Simulation summary

Within rev-vdW-DF2, a 3-monolayer-thick WS2 film stacked AbA/BcB/AbA (stacking listed bottom to top, anions in uppercase, under an out-of-plane electric field D/ε0, positive pointing up, fixed atomic positions, step = top minus bottom vacuum potential, excluding the drop of the applied field itself) (remark: not checked against measurements) is found to have a ΔV at D/ε_0 = -2 V/nm of -3118.5 mV, a ΔV at D/ε_0 = -1 V/nm of -1559.0 mV, a ΔV at D/ε_0 = -0.4 V/nm of -623.7 mV, a ΔV at D/ε_0 = 0 V/nm of 0.0 mV, a ΔV at D/ε_0 = 0.4 V/nm of 623.7 mV and a ΔV at D/ε_0 = 1 V/nm of 1559.0 mV.